## freestanding (111)-oriented monoclinic Hf0.5Zr0.5O2 (P21/c) thin film with a thickness of 6 cation layers, Hf/Zr alternating planes, bare surfaces, 1 Sr_Hf and 1 V_O per 49 Å² cell, dopants in the central layers
LDA on r²SCAN+rVV10 geometries results
remark: not checked against measurements
solution energy (taking up rock-salt SrO and giving off monoclinic HfO2): 1.461 eV per Sr
magnitude of the change on doping in the vacuum-level step: 0.31 eV